According to r²SCAN+rVV10, a shorted capacitor of tetragonal (P4mm) BaTiO3 (001) between Pt(001) electrodes (25 cation planes thick, ending in TiO2, fcc Pt strained to fit the film, abrupt single-domain model, planes counted from the interface that the polarization points away from) (remark: not checked against measurements) has a mean net Bader charge on the cations of cation layer 19 of 2.29 e, a mean net Bader charge on the cations of cation layer 20 of 1.56 e, a mean net Bader charge on the cations of cation layer 21 of 2.29 e, a mean net Bader charge on the cations of cation layer 22 of 1.56 e, a mean net Bader charge on the cations of cation layer 23 of 2.28 e and a mean net Bader charge on the cations of cation layer 24 of 1.56 e.